{"compound": "near-interfacial H_i defect in an a-La₂O₃/a-SiO₂ stack", "system": "5.5 Å from interface 1 in a-La₂O₃, coordinated by 1 La and 1 O in the +2 charge state and by 4 La in the -1 charge state", "method": "hybrid DFT (HSE06)", "remark": "one site in one model; a metastable level; the H stays a proton, with its electrons on the stack's own atoms; not converged with the cell's size; its depth differs with its charge; this method missed its lab check", "(0/-1) charge transition level above the VBM of amorphous La₂O₃ [eV]": 2.15, "(0/-1) charge transition level below the CBM of amorphous La₂O₃ [eV]": 2.57, "(0/-1) charge transition level above the VBM of amorphous SiO₂ [eV]": 4.30, "(0/-1) charge transition level below the CBM of amorphous SiO₂ [eV]": 3.17}